Calculated properties

thermal ALD of tungsten films on W(110) from W(CO)6, with N2H4 as the second reactant, doses: 10 Pa for 2 s then 100 Pa for 10 s, with 5 s purges by a mean-field microkinetic model on r2SCAN+rVV10//rev-vdW-DF2 (worse than guessing on published processes) (remark: this model missed its lab check; the model has no sink for the precursor's carbon, so any that stays limits growth; saturation is unsure, as dense layers rebuild the surface; no growth of W, with solid W2N favoured; that may be false, as this functional puts deposition too far uphill) => net W growth per cycle (300 °C) 0.00 atoms/nm²